DFT results

Compound, Space group, System, Theory, Remark, Result
Cs2NbClI5, I4mm, "F substituting for Cl, 1 in 4", DFT-LDA, -, electronic density of states near the Fermi level (within about 0.4 eV) 0.762 states/eV per atom
rhombohedral Zn₃Mg₂SSe₄ (11-20), #160, 8.0 Å thin film, PET-OMat-S (machine-learned potential), -, γ_surf 0.34 J/m²
tetragonal Cu₃AgSr₂Sb₄, #115, "neutral V_Sb (site 1 of 3), supercell size: 30 atoms", hybrid DFT (HSE06), -, electronic density of states near the Fermi level (within about 0.4 eV) 0.249 states/eV per atom
rhombohedral Al₅Ga₂N₇, #160, "C_N (site 1 of 7), x_C = 14.3%", DFT (r2SCAN), -, a 3.122 Å; c 54.38 Å; mean dopant–neighbour distance over the 4 closest atoms 1.991 Å; volumetric strain based on volume per atom 2.110 %
hexagonal FeZrSb, #186, -, GAM, -, net magnetic moment μ 0.50 μ_B/atom
hexagonal trithallium phosphate (Tl₃PO₄), #173, "Si_P, 1/4 substitution", r2SCAN+SOC, -, computed largest energy gap near the Fermi level 2.651 eV; computed energy gap between occupied and unoccupied states 0.000 eV
alpha-divanadium pentoxide (100), -, 3.5 Å thin film, hybrid DFT (HSE06), -, γ_surf 0.33 J/m²
trigonal VHfS₄, #164, -, HSE06+D3(BJ), -, electronic density of states near the Fermi level (within about 0.4 eV) 0.050 states/eV per atom; electron spin polarization in an energy window around EF 59.90 %; largest atomic spin magnetic moment 1.170 μB
orthorhombic Pb₄S₃Se, #65, "P_S (site 3 of 3), 1/12 substitution", hybrid DFT (HSE06), -, computed largest energy gap near the Fermi level 0.597 eV; computed energy gap between occupied and unoccupied states 0.000 eV
TiSi4C5, Cm, "neutral C-on-Si antisite (site 4 of 4), 30-atom cell", GFN1-xTB (tight binding), -, computed largest energy gap near the Fermi level 0.855 eV; computed energy gap between occupied and unoccupied states 0.855 eV
IrPtSi, F-43m, -, OFR2, doubtful: it includes the strain energy of another functional's geometry, heat of formation -0.67 eV atom⁻¹
BaGaF5, C2/c, -, hybrid DFT (HSE06), -, heat of formation -3.35 eV atom⁻¹
monoclinic AlAg₂Te₃, #9, -, DFT-LDA, doubtful: it includes the strain energy of another functional's geometry, heat of formation -0.16 eV atom⁻¹
monoclinic AlInTe₂S, #8, -, rVV10, -, "largest normal-mode wavenumber at the simulation cell's Brillouin-zone center 404.5 1/cm; E_mix (ref. InAlS₃ and InAlTe₃, both Cmc21) 52.30 meV atom⁻¹"
BaPdTe, I41md, -, r2SCAN+SOC, doubtful: it includes the strain energy of another functional's geometry, heat of formation -1.34 eV atom⁻¹
tetragonal Ag₂AuMg₃ (110), #123, 9.3 Å thin film, DFT (r2SCAN), -, average nearest-neighbour interatomic distance 2.817 Å; distance between the top and bottom atomic planes of the slab 7.260 Å; minimum interatomic distance 2.778 Å
monoclinic InHg₂AgS₄ (010), #8, 8.2 Å thin film, DFT (r2SCAN), -, average nearest-neighbour interatomic distance 2.439 Å; distance between the top and bottom atomic planes of the slab 6.712 Å; minimum interatomic distance 2.343 Å
MgRuCoSi, F-43m, "neutral Co-on-Ru antisite, 32-atom cell", hybrid DFT (HSE06), -, electronic density of states near the Fermi level (within about 0.4 eV) 0.223 states/eV per atom
orthorhombic RuTa₂, #63, "neutral V_Ta (next to 4 Ru and 10 Ta), supercell size: 36 atoms", DFT (PBEsol), -, electronic density of states near the Fermi level (within about 0.4 eV) 0.792 states/eV per atom
orthorhombic Si₄C₃Ge (100), #31, 8.0 Å thin film, DFT (r2SCAN), -, γ_surf 1.48 J/m²
tetragonal Al₄Ni₃Co₃Ta₂, #139, -, hybrid DFT (HSE06), -, average volume per atom 12.2 Å³ per atom
monoclinic Pb₃Li₈ (110), #12, 12.1 Å thin film, DFT (PBEsol), -, γ_surf 0.77 J/m²
trigonal RhBaTeO₆ (11-20), #149, 7.8 Å thin film, DFT (PBEsol), -, computed band gap 0.00 eV
tetragonal LaVO4, I41/amd, "Sb substituting for V, 1 in 6", vdW-DF3-opt1, -, ΔE_sub 5.33 eV
monoclinic Ni₃PtPdGeSi₃, #6, -, WC, -, average volume per atom 13.0 Å³ per atom
monoclinic TiZr₂N₂, #12, -, DFT (PBEsol), -, average volume per atom 13.2 Å³ per atom
tetragonal Ir₃TaSi₂, #123, -, DFT (r2SCAN), -, average volume per atom 13.9 Å³ per atom
tetragonal AuPdCo₂La₄C₂, #139, -, DFT-LDA, -, computed band gap 0.00 eV
cubic AlAuHf, #216, "neutral Hf_Al, supercell size: 48 atoms", AM05, -, total magnetization of the cell 0.973 μB; largest atomic spin magnetic moment 0.334 μB
trigonal In₆N₃PAs₂ (10-10), #157, 17.3 Å thin film, SevenNet-l3i5 (machine-learned potential), -, γ_surf 0.19 J/m²
monoclinic Mo₅Ta₃C₄N₄, #8, "B_C (site 3 of 3), 1/8 substitution", MS-PBEl, doubtful: it includes the strain energy of another functional's geometry, ΔE_sub 0.48 eV
tetragonal Co₃ZrHf₂, #123, -, hybrid DFT (HSE06), -, computed band gap 0.00 eV